Computed values

| Compound | Space group | Functional | Calculated band gap [eV] |
|---|---|---|---|
| Al6PAs5 | R3, no. 146 | DFT-HSE06 | 2.45 |